Computed values

PBEsol gives the (010) surface plane of SrPS4 in P-1, triclinic (film thickness 12.7 Å) a surface energy of 0.17 J/m2.

PET-OMAD-S (machine-learned potential) predicts that the (001) surface of Pd5Se4 in P21/c (10.8 Å film) has a surface energy of 0.68 J/m2.

r²SCAN+D3(BJ) gives the (010) surface of TaMoN in Cm (5.9 Å film) (remark: doubtful: the cells may differ in a second way, such as a distortion that only some of them made, so their differences needn't come from the stated change) a surface energy of 3.14 J/m2.

MEAM (force field) gives the (10-11) surface plane of V7Co6 in R-3m, rhombohedral (film thickness 11.9 Å) a surface energy of 2.49 J/m2.

r2SCAN predicts that the (11-20) surface of Sc2AsS in R-3m (9.3 Å film) has a surface energy of 1.26 J/m2.

PET-OMAD-S (machine-learned potential) predicts that the (100) surface plane of ordered InP0.5As0.5 in Pca2_1, orthorhombic (film thickness 7.3 Å) has a surface energy of 0.36 J/m2.

HISS gives the (010) surface of V2CuGa in P21/m (7.8 Å film) (remark: doubtful: it includes the strain energy of another functional's geometry) a surface energy of 2.12 J/m2.

r2SCAN gives the (010) surface of YScFe2CGe2 in Cm (9.6 Å film) (remark: doubtful) a surface energy of 1.84 J/m2.

r2SCAN gives the (100) surface of Sc2Te3 in Fddd (4.1 Å film) a surface energy of 0.57 J/m2.

r2SCAN gives the (100) surface plane of In8Sn3 in C2/m, monoclinic (film thickness 10.2 Å) a surface energy of 0.34 J/m2.

HSE06 predicts that the (100) surface plane of TiCoGe2 in P4/nmm, tetragonal (film thickness 9.2 Å) (remark: doubtful: it includes the strain energy of another functional's geometry) has a surface energy of 1.90 J/m2.

MACE-MPA-0 (machine-learned potential) gives the (0001) surface plane of BaPb3 in R-3m, rhombohedral (film thickness 22.6 Å) a surface energy of 0.30 J/m2.

HSE12s gives the (11-20) surface plane of Nb4AlC2As in P-6m2, hexagonal (film thickness 6.4 Å) (remark: doubtful: it includes the strain energy of another functional's geometry) a surface energy of 2.58 J/m2.

HSE12s gives the (100) surface plane of gallium-III (film thickness 11.2 Å) (remark: doubtful: it includes the strain energy of another functional's geometry) a surface energy of 0.53 J/m2. In experiments on Ga (Cmce), the mean surface energy is 0.77 J/m² (293 K).

r2SCAN gives the (001) surface of CuBiO3 in P21/c (12.6 Å film) a surface energy of 0.37 J/m2.

SG4 predicts that the (11-20) surface plane of BaCuTeO6 in P312, trigonal (film thickness 7.7 Å) (remark: doubtful: it includes the strain energy of another functional's geometry) has a surface energy of 0.85 J/m2.

SevenNet-0 (machine-learned potential) gives the (110) surface plane of LaGa4Al in Cmcm, orthorhombic (film thickness 4.3 Å) a surface energy of 0.70 J/m2.

LDA gives the (110) surface plane of Cd2OSe in Cmc2_1, orthorhombic (film thickness 10.8 Å) (remark: doubtful: it includes the strain energy of another functional's geometry) a surface energy of 0.65 J/m2.

PET-MAD-S 1.6 (machine-learned potential) predicts that the (10-10) surface of LaPd2Ga in P63/mmc (11.4 Å film) has a surface energy of 1.54 J/m2.

PBEsol predicts that the (11-20) surface plane of CoCuSn2 in P-6m2, hexagonal (film thickness 6.0 Å) has a surface energy of 1.29 J/m2.

HSEsol gives the (100) surface of CdZn2SeTe2 in I-4m2 (10.7 Å film) (remark: doubtful: it includes the strain energy of another functional's geometry) a surface energy of 0.31 J/m2.

r2SCAN predicts that the (010) surface plane of Pd2B in Pnnm, orthorhombic (film thickness 10.2 Å) has a surface energy of 1.71 J/m2.

r²SCAN+SOC predicts that the (100) surface plane of Na3Tl2Br5 in C2/m, monoclinic (film thickness 18.9 Å) (remark: doubtful: it includes the strain energy of another functional's geometry) has a surface energy of 0.22 J/m2.

r2SCAN gives the (100) surface plane of CaFeO2Cl in C2/m, monoclinic (film thickness 4.7 Å) (remark: not the ground state) a surface energy of 0.76 J/m2.